crystal  symmetry  case  functional  theoretical band gap [eV]
CaPdBi  -  film with its surfaces parallel to the (100) planes, thickness: approx. 11 Å, indexing: ordered cell, substitution: Sb for outermost Bi  HSE12  0.0
CaMnNiP2  I-4m2  -  PBEsol+DMFT  0.0
Y6PSe3S2  C2/m  (010) surface, 17.7 Å film  r²SCAN  0.0
Mo2SSeTe2  C2/m  -  rev-vdW-DF2  0.3
WPd3(100) surface  Pmmn  4.5 Å thick layer  r²SCAN  0.0
Sr4Zn2SbP3  Cm  -  HSE06  1.2
Ta2MoFe  Fm-3m  -  HSE06  0.0
NiAuSn2  Pmmn  -  HSE06  0.0
Cd2Zn6Se5STe2  Cm  -  HSE06  1.4
η-AuSn4(100) surface  Ccce  9.8 Å thick layer  HSE06  0.0
HfMo3S4Te2Se2  Cm  -  HSE06  0.0
Ga2Al2NP3(11-20) surface  P3m1  5.5 Å thick layer  HSE12  2.3
YPd2Si(10-10) surface  P6_3/mmc  3.7 Å thick layer  PBEsol+DMFT  0.0
PdNiAuIn2(11-20) surface  P3m1  6.5 Å thick layer  HSE06  0.0
In2SSe2  C2/m  atomically thin sheet, layer number N = 1  TM  1.8
LaNiCuSi2  -  film with its surfaces parallel to the (100) planes, thickness: approx. 8 Å, indexing: ordered cell, substitution: Au for outermost Cu  HISS+SOC  0.0